Calculated properties

formula  case  functional  remark  initial-state ΔBE(In 1s) vs. the In mean in the defect-free film [eV]  initial-state In 1s core-level binding energy shift relative to the same atom in the defect-free structure [eV]
amorphous In-Ga oxide (In:Ga = 1:2)  In atom (bonded to 5 O; 3.87 Å from the defect) at an O vacancy holding one H (charge -1; as H on metal; the missing O was bonded to 3 Ga; nearest metals Ga at 1.6 Å, In at 2.2 Å, Ga at 2.3 Å, Ga at 2.9 Å and Ga at 3.4 Å)  r2SCAN meta-GGA  not checked against measurements; a learned potential made the glass; metals trap two of the electrons, and in HSE06 such forms are almost never as stable as charge +1; without the cell's charged background, about 0.2 eV higher per unit of positive charge; with the core hole its sign may differ  0.29  0.06
amorphous In-Ga-Zn oxide (In:Ga:Zn = 3:2:1)  In atom (bonded to 5 O; 3.62 Å from the defect) at an O vacancy (charge 0; the missing O was bonded to 1 In, 1 Ga and 1 Zn; nearest metals Zn at 1.5 Å, Ga at 1.7 Å, In at 2.5 Å, In at 3.1 Å and Ga at 3.4 Å)  r2SCAN meta-GGA  not checked against measurements; a learned potential made the glass; with the core hole its sign may differ  0.18  0.02
indium gallium oxide (amorphous, 3 In per 1 Ga)  In atom (neighbours O at 2.11, 2.12, 2.14, 2.17, 2.21 and 2.57 Å; nearest metal In at 3.22 Å; 2.6 Å from the defect) at interstitial H (charge +1; as a hydroxyl; nearest metals Ga at 2.4 Å, In at 2.6 Å, In at 2.7 Å, In at 2.8 Å and In at 3.1 Å)  r2SCAN meta-GGA  not checked against measurements; a learned potential made the glass; without the cell's charged background, about 0.2 eV higher per unit of positive charge; with the core hole its sign may differ  0.20  0.27
indium zinc oxide (amorphous, 1 In per 2 Zn)  In atom (bonded to 4 O; to 5 O without the defect; 2.33 Å from the defect) at an O vacancy (charge +2; the missing O was bonded to 2 In and 2 Zn; nearest metals In at 2.2 Å, Zn at 2.2 Å, In at 2.3 Å, Zn at 2.8 Å and Zn at 3.4 Å)  r2SCAN meta-GGA  not checked against measurements; a learned potential made the glass; without the cell's charged background, about 0.2 eV higher per unit of positive charge; with the core hole its sign may differ  0.60  0.35
indium zinc oxide (amorphous, 2 In per 1 Zn)  In atom (bonded to 5 O; 3.42 Å from the defect) at interstitial H (charge -1; as H on metal; nearest metals In at 1.9 Å, In at 1.9 Å, In at 2.5 Å, In at 3.1 Å and In at 3.4 Å)  r2SCAN meta-GGA  not checked against measurements; a learned potential made the glass; the structure isn't a minimum in HSE06; usually not the lowest form at this charge; includes a lasting rearrangement of the glass; without the cell's charged background, about 0.2 eV higher per unit of positive charge; with the core hole its sign may differ  -0.01  -0.01
amorphous oxide with a metal composition of In:Ga:Zn = 3:1:2  In atom (bonded to 5 O; to 6 O without the defect; 2.59 Å from the defect) at an O vacancy (charge +2; the missing O was bonded to 4 In; nearest metals In at 2.3 Å, In at 2.4 Å, In at 2.5 Å, In at 2.6 Å and Ga at 3.5 Å)  r2SCAN meta-GGA  not checked against measurements; a learned potential made the glass; without the cell's charged background, about 0.2 eV higher per unit of positive charge; with the core hole its sign may differ  0.49  0.48
indium zinc oxide (amorphous, 5 In per 1 Zn)  In atom (bonded to 4 O; to 5 O without the defect; 2.70 Å from the defect) at interstitial H (charge -1; as a hydroxyl; nearest metals In at 2.7 Å, In at 2.7 Å, In at 2.9 Å, In at 3.3 Å and In at 3.3 Å)  r2SCAN meta-GGA  not checked against measurements; a learned potential made the glass; metals trap two of the electrons, and in HSE06 such forms are almost never as stable as charge +1; includes a lasting rearrangement of the glass; without the cell's charged background, about 0.2 eV higher per unit of positive charge; with the core hole its sign may differ  0.28  0.34
InGaZnO4 in a low-density amorphous state at 4.75 g/cm³  In atom (bonded to 6 O; 3.16 Å from the defect) at an O vacancy (charge +2; the missing O was bonded to 2 In and 1 Ga; nearest metals Ga at 2.1 Å, In at 2.3 Å, In at 3.2 Å, In at 3.2 Å and Zn at 4.0 Å)  r2SCAN meta-GGA  not checked against measurements; a learned potential made the glass; includes a lasting rearrangement of the glass; without the cell's charged background, about 0.2 eV higher per unit of positive charge; with the core hole its sign may differ  -0.03  -0.13
indium gallium oxide (amorphous, 1 In per 1 Ga)  In atom (bonded to 5 O; 3.55 Å from the defect) at an O vacancy (charge +2; the missing O was bonded to 3 Ga; nearest metals Ga at 2.0 Å, Ga at 2.2 Å, Ga at 2.3 Å, Ga at 3.2 Å and In at 3.5 Å)  r2SCAN meta-GGA  not checked against measurements; a learned potential made the glass; without the cell's charged background, about 0.2 eV higher per unit of positive charge; with the core hole its sign may differ  0.14  -0.02
indium gallium oxide (amorphous, 2 In per 1 Ga)  In atom (bonded to 6 O; 2.17 Å from the defect) at an O vacancy (charge +2; the missing O was bonded to 2 In and 2 Ga; nearest metals In at 1.8 Å, Ga at 2.1 Å, In at 2.2 Å, Ga at 2.6 Å and Ga at 3.4 Å)  r2SCAN meta-GGA  not checked against measurements; a learned potential made the glass; includes a lasting rearrangement of the glass; without the cell's charged background, about 0.2 eV higher per unit of positive charge; with the core hole its sign may differ  -0.22  0.18
amorphous oxide with a metal composition of In:Ga:Zn = 4:1:1  In atom (bonded to 6 O; to 5 O without the defect; 2.56 Å from the defect) at interstitial H (charge +1; as a hydroxyl; nearest metals Zn at 2.4 Å, Zn at 2.5 Å, In at 2.6 Å, Ga at 2.6 Å and Ga at 2.8 Å)  r2SCAN meta-GGA  not checked against measurements; a learned potential made the glass; without the cell's charged background, about 0.2 eV higher per unit of positive charge; with the core hole its sign may differ  0.06  0.46
amorphous oxide with a metal composition of In:Ga:Zn = 3:1:1  In atom (with a share of the trapped electrons; neighbours O at 2.16, 2.17 and 2.22 Å; nearest metal In at 3.04 Å; 2.89 Å from the defect) at interstitial H (charge -1; as a hydroxyl; nearest metals Ga at 2.4 Å, Zn at 2.5 Å, In at 2.6 Å, In at 2.8 Å and In at 2.9 Å)  r2SCAN meta-GGA  not checked against measurements; a learned potential made the glass; it may ionize in a larger cell; metals trap two of the electrons, and in HSE06 such forms are almost never as stable as charge +1; includes a lasting rearrangement of the glass; without the cell's charged background, about 0.2 eV higher per unit of positive charge; with the core hole its sign may differ  0.41  0.33
indium zinc oxide (amorphous, 1 In per 3 Zn)  In atom (bonded to 5 O; 3.29 Å from the defect) at an O vacancy with one H 2.4 Å away (charge -1; as H on metal; the missing O was bonded to 1 In and 3 Zn; the metals nearest to the vacant site are In at 1.7 Å, Zn at 1.8 Å, Zn at 2.0 Å, Zn at 2.3 Å and In at 3.3 Å)  r2SCAN meta-GGA  not checked against measurements; a learned potential made the glass; it may ionize in a larger cell; metals trap two of the electrons, and in HSE06 such forms are almost never as stable as charge +1; without the cell's charged background, about 0.2 eV higher per unit of positive charge; with the core hole its sign may differ  0.28  0.14
amorphous oxide with a metal composition of In:Ga:Zn = 10:1:1  In atom (bonded to 4 O; 3.79 Å from the defect) at interstitial H (charge +1; as a hydroxyl; nearest metals In at 2.4 Å, In at 2.6 Å, In at 2.7 Å, In at 2.8 Å and In at 3.1 Å)  r2SCAN meta-GGA  not checked against measurements; a learned potential made the glass; without the cell's charged background, about 0.2 eV higher per unit of positive charge; with the core hole its sign may differ  0.50  0.08
amorphous In2O3  In atom (bonded to 6 O; 3.60 Å from the defect) at an O vacancy holding one H (charge +1; as H on metal; the missing O was bonded to 4 In; nearest metals In at 1.9 Å, In at 2.2 Å, In at 2.2 Å, In at 2.7 Å and In at 3.4 Å)  r2SCAN meta-GGA  not checked against measurements; a learned potential made the glass; without the cell's charged background, about 0.2 eV higher per unit of positive charge; with the core hole its sign may differ  0.17  0.14